The B(Si) defect in TiSiC2 (space group #156) (1 out of 9) was studied in DFT-PBEsol (remark: doubtful: the moment doesn't fit the electron count, so bands are partly filled on this k-mesh), where its M_tot per cell equals 0.513 Bohr magnetons and its max. atomic spin moment ms equals 0.028 Bohr magnetons.